According to HSE06 hybrid DFT, rhombohedral In₆TeO₁₂ (R3̄) has a heat of formation of -1.51 eV/atom. According to r2SCAN+rVV10, triclinic In₂AlI₇ (P1) has a heat of formation of -0.61 eV/atom. According to r2SCAN meta-GGA, As3P (R3) has a heat of formation of 0.06 eV/atom. At the r2SCAN meta-GGA level, monoclinic K₂Ta₃Se₉ (Cm) (no spin) shows a heat of formation of -0.94 eV/atom. According to r2SCAN meta-GGA, orthorhombic La₂CeO₅ (Pnma) has a heat of formation of -3.63 eV/atom. At the r2SCAN meta-GGA level, Heusler LuPd₂In shows a heat of formation of -0.89 eV/atom. According to r2SCAN+U, monoclinic cadmium pyrophosphate (C2/m) has a heat of formation of -2.22 eV/atom. According to DFT (PBE), LiTmAu2 (Fm-3m) has a heat of formation of -0.74 eV/atom. At the r2SCAN meta-GGA level, BaMnSi (P4/nmm) shows a heat of formation of -0.42 eV/atom. According to r2SCAN meta-GGA, tetragonal Cu₂ZnCl₄ (I4̄) has a heat of formation of -0.91 eV/atom. At the r2SCAN meta-GGA level, cubic CuNi₂O₄ (Fd3̄m) shows a heat of formation of -1.00 eV/atom. According to DFT (PBE), cubic Cs₃YF₆ (Fm3̄m) has a heat of formation of -3.29 eV/atom.